At the PBEsol level, orthorhombic CsRbTlCl₅ [No. 44] shows an energy of mixing from Cs2TlCl5 and Rb2TlCl5 in the I4mm structure of 1.452 meV/atom.